First-principles data

PBE+D3(BJ) run on BiSbSe2Te (R3m), 2D sheet, 3 layers finished: cleavage energy = 0.43 J m⁻²
PBE+D3 run on ordered InSe0.5S0.5 (P63mc), 2D sheet, 3 layers finished: computed smallest valence-to-conduction band gap at the same k-point = 0.940 eV
r2SCAN run on SnGeSi (P3m1), B substituting for Si (next to 1 Ge and 3 Si), 12.5% B finished: cell parameter a = 4.090 Å, cell length c = 10.26 Å, mean dopant-site bond length (CN = 4) = 2.203 Å, lattice volume change on a per-atom basis = -3.479 %
PBE run on HfZrGe2O8 (I-4m2) finished: formation energy from the elements = -2.55 eV atom⁻¹
SevenNet-l3i5 (machine-learned potential) run on ZrO2 (Pca21), neutral O vacancy (4-fold site), 24-atom cell, O-rich finished: formation energy E_f = 6.14 eV
PBEsol run on W2Mo(0 1 0) surface (Fmmm), 6.7 Å film finished: mean density of states in a window of roughly ±0.2 eV centred on EF = 0.883 states/eV per atom
GFN1-xTB (tight binding) run on GaAl4As4P (I-4) finished: vt (polycrystal) = 2.831 km/s, θD from the mean sound velocity = 336.1 K
PBEsol run on MoAlSi (P3212) finished: volume per atom = 14.1 Å³/atom